| crystal | space group | functional | Tc (isotropic Migdal–Eliashberg) [K] |
|---|---|---|---|
| RhSrN | P4₂/mmc | isotropic Eliashberg theory in PBEsol | 0.0 |
| LaYTe | I4/mmm | isotropic Eliashberg theory in PBEsol | 0.4 |
| Li₄Si₂H | Cmmm | isotropic Eliashberg theory in PBEsol | 0.0 |
| Zr2ZnN | Cmcm | isotropic Eliashberg theory in PBEsol | 3.9 |